{"compound": "Ru_2/graphene", "system": "lowest-energy non-flat-lying structure", "method": "r2SCAN+rVV10", "closest Ru···Ru contact within the cluster [angstrom]": 2.15, "shortest distance to a surface C atom [angstrom]": 2.20, "Q_Bader of the cluster [e]": 0.22, "cluster-projected net spin moment, Hirshfeld scheme [μB]": 2.1, "E_adh (vs. isolated cluster at its as-adsorbed geometry, positive if bound) [eV]": 1.41}
{"compound": "a 6-atom Ru cluster on Mo(110)", "system": "lowest flat-lying form", "method": "r2SCAN+rVV10", "closest Ru···Ru contact within the cluster [angstrom]": 2.79, "shortest distance to a surface Mo atom [angstrom]": 2.34, "Q_Bader of the cluster [e]": -3.24, "cluster-projected net spin moment, Hirshfeld scheme [μB]": 0.0, "E_adh (vs. isolated cluster at its as-adsorbed geometry, positive if bound) [eV]": 30.52}
{"compound": "supported Ru_4 cluster on bare TaC(100)", "system": "energetically preferred flat adsorption geometry", "method": "r2SCAN+rVV10", "remark": "its magnetic state differs between methods", "closest Ru···Ru contact within the cluster [angstrom]": 2.50, "shortest distance to a surface C atom [angstrom]": 1.95, "Q_Bader of the cluster [e]": -0.57, "cluster-projected net spin moment, Hirshfeld scheme [μB]": 4.4, "E_adh (vs. isolated cluster at its as-adsorbed geometry, positive if bound) [eV]": 12.40}
{"compound": "Ru_2 cluster on the clean α-Al2O3(0001) surface", "system": "energetically preferred flat adsorption geometry", "method": "r2SCAN+rVV10", "remark": "the flat form isn't level", "closest Ru···Ru contact within the cluster [angstrom]": 2.18, "shortest distance to a surface O atom [angstrom]": 2.04, "Q_Bader of the cluster [e]": -0.10, "cluster-projected net spin moment, Hirshfeld scheme [μB]": 2.2, "E_adh (vs. isolated cluster at its as-adsorbed geometry, positive if bound) [eV]": 3.26}
{"compound": "a 3-atom Ru cluster on TiN(111), with a full layer of O in the places of the next N, and H on one O in three", "system": "lowest heaped or upright form", "method": "r2SCAN+rVV10", "remark": "an idealized termination", "closest Ru···Ru contact within the cluster [angstrom]": 2.30, "shortest distance to a surface O atom [angstrom]": 2.09, "Q_Bader of the cluster [e]": 0.56, "cluster-projected net spin moment, Hirshfeld scheme [μB]": 6.8, "E_adh (vs. isolated cluster at its as-adsorbed geometry, positive if bound) [eV]": 2.72}
{"compound": "Ru_5 on a bare (110)-oriented rutile TiO2 substrate", "system": "lowest-energy non-flat-lying structure", "method": "r2SCAN+rVV10", "remark": "depends on the slab's thickness", "closest Ru···Ru contact within the cluster [angstrom]": 2.25, "shortest distance to a surface O atom [angstrom]": 2.04, "Q_Bader of the cluster [e]": 1.15, "cluster-projected net spin moment, Hirshfeld scheme [μB]": 4.1, "E_adh (vs. isolated cluster at its as-adsorbed geometry, positive if bound) [eV]": 7.26}
{"compound": "4-atom ruthenium cluster on the (111) surface of copper", "system": "lowest-energy non-flat-lying structure", "method": "r2SCAN+rVV10", "remark": "its magnetic state differs between methods", "closest Ru···Ru contact within the cluster [angstrom]": 2.51, "shortest distance to a surface Cu atom [angstrom]": 2.44, "Q_Bader of the cluster [e]": 0.17, "cluster-projected net spin moment, Hirshfeld scheme [μB]": 9.7, "E_adh (vs. isolated cluster at its as-adsorbed geometry, positive if bound) [eV]": 7.15}
{"compound": "a 2-atom Ru cluster on α-cristobalite SiO2(101) with 4.9 F per nm²", "system": "lowest heaped or upright form", "method": "r2SCAN+rVV10", "closest Ru···Ru contact within the cluster [angstrom]": 2.10, "shortest distance to a surface O atom [angstrom]": 2.60, "Q_Bader of the cluster [e]": 0.11, "cluster-projected net spin moment, Hirshfeld scheme [μB]": 4.0, "E_adh (vs. isolated cluster at its as-adsorbed geometry, positive if bound) [eV]": 0.47}
{"compound": "4-atom Ru cluster on bare β-Mo2N(001)", "system": "lowest-energy non-flat-lying structure", "method": "PBEsol", "closest Ru···Ru contact within the cluster [angstrom]": 2.36, "shortest distance to a surface N atom [angstrom]": 1.96, "Q_Bader of the cluster [e]": -0.91, "cluster-projected net spin moment, Hirshfeld scheme [μB]": 0.0, "E_adh (vs. isolated cluster at its as-adsorbed geometry, positive if bound) [eV]": 12.45}
{"compound": "cluster of 2 Ru atoms on a MoS2 monolayer", "system": "lowest-energy non-flat-lying structure", "method": "r2SCAN+rVV10", "closest Ru···Ru contact within the cluster [angstrom]": 2.29, "shortest distance to a surface S atom [angstrom]": 2.26, "Q_Bader of the cluster [e]": 0.50, "cluster-projected net spin moment, Hirshfeld scheme [μB]": 4.9, "E_adh (vs. isolated cluster at its as-adsorbed geometry, positive if bound) [eV]": 1.83}
{"compound": "2-atom Ru cluster on Ru(0001), with a full layer of H in fcc hollows", "system": "lowest energy found, reactions with the surface allowed", "method": "r2SCAN+rVV10", "remark": "it reacts with the surface, and a lower structure may well be missing", "closest Ru···Ru contact within the cluster [angstrom]": 2.40, "shortest distance to a surface H atom [angstrom]": 1.59, "Q_Bader of the cluster [e]": 0.60, "cluster-projected net spin moment, Hirshfeld scheme [μB]": 0.0, "E_adh (vs. isolated cluster at its as-adsorbed geometry, positive if bound) [eV]": 6.70}
{"compound": "5-atom ruthenium cluster on the (111) surface of iridium", "system": "energetically preferred flat adsorption geometry", "method": "r2SCAN+rVV10", "closest Ru···Ru contact within the cluster [angstrom]": 2.54, "shortest distance to a surface Ir atom [angstrom]": 2.53, "Q_Bader of the cluster [e]": 0.80, "cluster-projected net spin moment, Hirshfeld scheme [μB]": 0.0, "E_adh (vs. isolated cluster at its as-adsorbed geometry, positive if bound) [eV]": 15.35}